First-principles data

DFT-PBEsol run on PtPd₂NiSi₄ (space group Pm, monoclinic) finished: near-Fermi-level density of states (DOS, window half-width ≈ 0.4 eV) = 0.267 states/eV per atom
DFT-PBE run on Cd₃SSeTe (space group P3m1, trigonal), point defect Te(S)⁰, 24-atom cell, from the pure elements finished: E_form = 0.32 eV
DFT-HSE06 run on rhombohedral lithium metaniobate (space group R3c, rhombohedral) finished: calculated energy band gap = 4.87 eV; vs expt.: band gap = 4.0 eV (approximate)
DFT-PBEsol run on RuCuAl4 (space group I422), neutral Ru-on-Cu antisite, 24-atom cell, from the pure elements finished: E_form = -0.15 eV